First-principles data

compound  space group  system  functional  result  measured
KScRu$_2$O$_6$  Amm2, no. 38  -  GGA-PBEsol  net magnetic moment μ 0.1 μB per atom  -
Nb$_2$TiRe  P2/m, no. 10  -  GGA-PBEsol  shortest bond length from Ti to its first coordination sphere 2.699 angstrom; longest Ti–neighbour distance in the first coordination sphere 3.205 angstrom  -
AlAsO4  P3121  +3% biaxial strain in the (0001) plane  PBE+D3(BJ)  calculated minimum direct band gap 3.754 eV  -
Co  Fm-3m  -  LDA  bulk modulus 274 GPa  bulk modulus = 187 GPa (fcc)